First-principles data

reaction Ru(tmm)(CO)3(g) + SiH4(g) → RuSi(s) + 2 C2H4(g) + 3 CO(g) + H2(g), tmm: trimethylenemethane / r²SCAN+rVV10//rev-vdW-DF2 (remark: this method missed its lab check, putting depositions too far uphill) / reaction energy (electronic) 1.40 eV / ΔG_rxn (200 °C, each gas at 1 bar) -1.50 eV / ΔG_rxn (300 °C, each gas at 1 bar) -2.08 eV / ΔG_rxn (400 °C, each gas at 1 bar) -2.65 eV
Hf-doped SrTiO3 perovskite (1 Hf replacing Ti per 4 f.u.), (111) layer biaxially strained by +2%, P1 space group / r²SCAN+rVV10 (remark: not checked against measurements; for one orientation of the dopants) / mean bond distance around Sr 2.760 Å / shortest Sr bond length 2.568 Å / Sr effective coordination number 10.7 / maximum Sr displacement from the ideal position 0.13 Å / mean bond distance around Hf 2.070 Å / shortest Hf bond length 2.057 Å
interstitial hydrogen in amorphous indium gallium zinc oxide (In:Ga:Zn = 2:1:2), E_F at CBM, ½H2 as reference state, 161-atom structure no. 4 / DD-PBE0 (remark: a learned potential made the glass; not checked against measurements) / minimum formation energy across sites in the -1 charge state, excluding non-hydride configurations at -1 0.49 eV
CoSi in P213, no. 198, missing Co atom / RPBE + dilute-defect thermodynamics (remark: not checked against measurements) / low-T effective defect formation energy, E_f^eff, for the on-stoichiometry crystal 1.15 eV
AlN(0001) surface terminated by NH2 on three quarters of the top Al and by NH3 on the remaining quarter, reaction N-H* + Ru(C6H6)(chd) → N-Ru(C6H6)(chd·H)* (Ru(C6H6)(chd) = (benzene)(1,3-cyclohexadiene)ruthenium), 1.00 nm² supercell / rev-vdW-DF2//r²SCAN+rVV10 (remark: r2SCAN+rVV10 missed its lab check on barriers; a lower path may exist; the polar slab has an unscreened field) / activation energy from the adsorbed state 2.42 eV / ΔE‡ relative to the separated reactants 1.89 eV
elementary step c-(C(CH)CCCHCH)* → CHCCHCHCC* on the silicon-terminated PtSi(011) surface (cell with b < a < c) / optB88-vdW//rev-vdW-DF2 (remark: not checked against measurements) / reaction energy at infinite separation of the adsorbed species 0.55 eV
the reaction SiCl3* → SiCl2* + Cl* on Si-terminated TaSi2(10-12) / RPBE//rev-vdW-DF2 (remark: not checked against measurements) / reaction energy at infinite separation of the adsorbed species -0.17 eV
2-electron reduction of aqueous [Pd(OH)5(H2O)]⁻ to [Pd(OH)3(H2O)]⁻ with uptake of 2 H⁺ and loss of 2 H2O / ωB97M-V/C-PCM//B3LYP-D4 with no outer waters (remark: the same calculation in ωB97M-V/SMD missed its lab check) / standard-state reduction potential referenced to SHE 1.49 V
Si(110) surface with all other sites capped by H, gain peak (mostly the antisymmetric stretch of H bonded to Ge and Si) in the infrared difference spectrum (after less before, reacting groups only, field normal to the surface, 20 cm-1 line width) of the step GeH3* → GeH* + H2(g) (at two bonded surface atoms (Si-GeH3 and Si-H)), cell area 1.3 nm² / r²SCAN+rVV10 (remark: the product may have lower forms) / ω_harm 1498 cm^-1
the reaction Ti(CH3)I3* → TiI3* + CH3* on Al-terminated γ-TiAl(110) / rev-vdW-DF2 (remark: this method puts whole depositions too far uphill) / reaction energy at infinite separation of the adsorbed species 0.19 eV
amorphous indium-zinc oxide (1:1 In:Zn), O atom (bonded to 2 In and 1 Zn at 2.00 to 2.14 Å), non-defective cell, melt-quench realization 4 / r2SCAN (remark: such values missed their lab check; a learned potential made the glass) / ¹⁷O NMR quadrupolar coupling parameter C_Q 4.74 MHz / η_Q 0.18
α-AlF3 in R-3c, no. 167, Ti interstitial, μ_i = μ_i(pure element) for every species / r²SCAN with HSE06 band edges (remark: a lower state may be missing; an unsure finite-size correction; not checked against measurements) / formation energy for E_F in the middle of the band gap 0.56 eV / preferred defect charge q with the electron chemical potential at mid-gap 2 e
amorphous In-Ga-Zn oxide (In:Ga:Zn = 1:3:6), O vacancy (charge +1; the missing O was bonded to 2 Ga and 1 Zn; nearest metals Ga at 1.8 Å, Zn at 2.2 Å, Ga at 2.3 Å, Zn at 3.1 Å and Ga at 3.1 Å) / HSE06 on r²SCAN geometries (remark: not checked against measurements; a learned potential made the glass; it may ionize in a larger cell; this form is never the stable one in HSE06) / square root of the second central moment of the full EPR spectrum due to In, Ga and H hyperfine interactions 111.3 mT / standard deviation of the complete electron paramagnetic resonance line shape from hyperfine coupling to all indium, gallium and hydrogen nuclei but the single largest contributor 4.8 mT / spin participation ratio (as a fraction of a cell of about 150 atoms) 0.026
bare W(110) slab, C atom (bonded to 3 H and Si; one of 2 alike) of intact adsorbed SiMe2(NMe2)2, surface coverage 0.88 nm⁻² / r²SCAN ΔSCF on r²SCAN+rVV10 geometries (remark: its lab check passed, but had no case like this; at best metastable, as a reacted form is lower) / C 1s core-electron binding energy (CEBE) from E_F on a scale anchored to one measured line 284.63 eV
short-circuited Mo(110)/Hf0.5Zr0.5O2(001)/Mo(110) capacitor with a polar Pca2_1 film, 8 cation planes thick, ordered alloy, bcc Mo strained to fit the film, abrupt single-domain model, polarization counted from cubic fluorite, with 1/2 O removed for each outermost cation at its top interface, polarized toward the top interface / TASK on r²SCAN+rVV10 geometries (remark: the same calculation in HSE06 missed its lab check) / Φ_n (P pointing away from the interface) 1.89 eV / n-type Schottky barrier with polarisation pointing towards the interface 1.21 eV / hole Schottky barrier height with polarization pointing away from the interface 3.45 eV / depth of the valence-band maximum below the electrode Fermi level (P toward the interface) 4.12 eV
bare amorphous Al2O3 substrate, MoCl5 adsorbed, 1.11 nm² supercell / rev-vdW-DF2//r²SCAN+rVV10 (remark: this method missed its lab check on desorption; one patch of a glass that a learned potential made; the adsorbed molecule has a nearly broken bond) / molecular ΔE_ads (negative for binding) -2.51 eV
gas-phase dissociation GeMeBr⁺ → GeMe + Br⁺ / ωB97M-V//ωB97X-D3(BJ) (remark: not checked against measurements) / dissociation energy at 0 K 6.55 eV
single adatom of Co on Cu(100) with one quarter of its top-layer sites taken by In / transition-state theory on PBEsol with r²SCAN+rVV10's prefactor (remark: not checked against measurements; the adatom is metastable, as it's lower once it enters or rearranges the surface; the added element's arrangement is assumed) / adatom hop rate per path along the easy diffusion direction at 25 °C 27 s⁻¹ / adatom hop rate per path along the easy diffusion direction at 100 °C 4900 s⁻¹ / adatom hop rate per path along the easy diffusion direction at 250 °C 1.9e+06 s⁻¹ / adatom hop rate per path along the easy diffusion direction at 400 °C 5.1e+07 s⁻¹
reduced-density amorphous InGaZnO4 (ρ = 4.75 g cm⁻³), In atom (bonded to 5 O; 3.08 Å from the defect) at an O vacancy holding one H (charge -1; as H on metal; the missing O was bonded to 1 Ga and 2 Zn; nearest metals Ga at 1.8 Å, Zn at 2.3 Å, Zn at 2.7 Å, In at 3.1 Å and Ga at 3.8 Å) / r2SCAN (remark: such values missed their lab check, which had only other elements; a learned potential made the glass; metals trap two of the electrons, and in HSE06 such forms are almost never as stable as charge +1) / ¹¹⁵In C_Q -116 MHz / η_Q 0.72
hydrogen–iron neutral-atom pair in isolation, lowest state found, a positive value means Fe is the positive end of the dipole / scalar-relativistic r²SCAN / dipole moment at a separation of 0.6 Å 1.21 D / dipole moment at a separation of 0.7 Å 1.31 D / dipole moment at a separation of 0.8 Å 1.39 D / dipole moment at a separation of 0.9 Å 1.48 D / dipole moment at a separation of 1 Å 1.60 D / dipole moment at a separation of 1.1 Å 1.73 D
gas-phase reaction AsEtCl2 → AsCl2 + Et / PBE0-D3(BJ) / bond-breaking enthalpy at 298 K 247.1 kJ/mol / ΔrS(298 K, 1 bar) 191 J/(mol K)
single Ga atom on freestanding pristine monolayer 1T-SnS2, at its energetically most favourable site / r²SCAN+rVV10 / d_⊥ from the sheet mid-plane 0.74 Å / atoms-in-molecules (AIM) charge on Ga 1.32 e / minimum Ga–S distance 2.27 Å
aqueous conversion of [Sn(C2H3N3)(OH)(H2O)2]⁺ (distorted seesaw, singlet, ligand bound by 1 ring N, protonated at ring N) to [Sn(C2H3N3)(OH)(H2O)]⁺ (trigonal pyramidal, singlet, ligand bound by 1 ring N, protonated at ring N), balanced by liquid water; ligand, in any protonation state: 1,2,4-triazole / r²SCAN-D4/SMD//B3LYP-D4 with no outer waters (remark: not checked against measurements) / standard Gibbs energy change at 25 °C -2.9 kJ/mol
polar orthorhombic (Pca21) HfO2 with Mg on 3.12% of the cation sites and compensating vacancies on 1.56% of the O sites, epitaxial constraint: polar phase (001), biaxial strain 0%, orientation of lowest energy for this phase, 1 SQS, Hf31MgO63 / r2SCAN (remark: not checked against measurements) / smallest of the three pseudocubic lattice parameters 5.028 Å / pseudocubic lattice parameter b_pc, with a_pc ≤ b_pc ≤ c_pc 5.070 Å / largest of the three pseudocubic cell lengths 5.239 Å
TaF5 precursor or reactant on an unpassivated cubic TaN (100) surface, distorted, molecular adsorption, coverage 0.65 nm⁻² / r²SCAN+rVV10 (remark: distant slab atoms move, so it may depend on the cell's size; the thin slab distorts; the surface is metastable, as it has a lower form) / shortest F_ads–Ta_surf bond distance 2.14 Å / shortest Ta_ads–N_surf bond distance 2.10 Å / largest change in Ta-F bond length on adsorption 0.216 Å
reaction Ru(C6H6)(chd)* → Ru(C6H6)* + chd* on Ru(0001) precovered with 7.5 NH per nm², 1.59 nm² cell, chd: 1,3-cyclohexadiene / harmonic transition-state theory on RPBE//rev-vdW-DF2 (remark: DFT didn't follow the whole path; may be too fast, as any rise to the separated fragments isn't counted) / log10 of the probability of reaction per impinging gas molecule at 300 °C, provided the layer does not block it -31.7
LuNi2Si2 in I4/mmm, no. 139 / r²SCAN + SOC (remark: not checked against measurements) / Sharvin conductance per unit area through the (001) plane 0.876 ×10¹⁵ S/m² / Sharvin conductance per unit area through the (100) plane 0.698 ×10¹⁵ S/m² / Sharvin conductance per unit area through the (110) plane 0.666 ×10¹⁵ S/m² / Sharvin conductance per unit area through the (101) plane 0.742 ×10¹⁵ S/m² / Sharvin conductance per unit area through the (111) plane 0.695 ×10¹⁵ S/m² / orientation-averaged ballistic conductance per unit area 0.770 ×10¹⁵ S/m²
the aqueous cleavage of the Si-O bond of Si(CH3)2(OH)-OH (a cluster model of a low-k organosilicate) by HF with H3O⁺, 3 further explicit waters, etchant at 1 mol/L, its parts already together, direct path with no adduct / ωB97M-V/SMD//B3LYP-D4 (remark: this method missed its lab check) / gas-phase electronic component of the free-energy barrier at 25 °C -81.2 kJ/mol / ΔΔG‡_solv (continuum model, 25 °C) 75.9 kJ/mol / ZPE contribution to ΔG‡ at 25 °C 9.1 kJ/mol / thermal enthalpy correction to ΔG‡ (excluding ZPE) at 25 °C -0.4 kJ/mol / entropic contribution (−TΔS‡) to the Gibbs free energy of activation at 25 °C 53.5 kJ/mol
Ru2Si in Pnma, no. 62 / PBEsol + defect scattering theory (remark: not checked against measurements) / ρ_0 per at.% excess Ru (dilute limit, Ru_Si antisites) 42.2 uOhm cm / off-stoichiometry residual resistivity coefficient per at.% Si excess at low defect concentration, for Si atoms occupying the 4c Ru site with shortest bond to Si (2.45 Å) 50.5 uOhm cm
gas-phase reaction Ru(triaz)3 → Ru(triaz)2 + triaz, triaz: 1,3-diisopropyltriazenido / PBE0-D3(BJ) / Ru-N bond length to the leaving ligand in the reactant 2.051 Å / overall Wiberg-Mayer bond order between the leaving ligand and the rest of the complex 1.06 / total Bader charge of the departing ligand in the reactant complex -0.47 e / D_e to unrelaxed fragments 465 kJ/mol
Σ5 (001) twist grain boundary in bcc Mo / PBEsol (remark: the same calculation in r2SCAN missed its lab check) / γ_GB 2.186 J m-2
B in place of one Si atom 5.4 Å below the Si-terminated C49-TiSi2(021) surface, axes a < c < b / rev-vdW-DF2 (remark: this method missed its lab check on pure metals; the real surface would probably be partly covered by its own adatoms) / substitutional incorporation energy (B source: gaseous BH3 minus 3/2 H2, Si sink: crystalline Si) -0.54 eV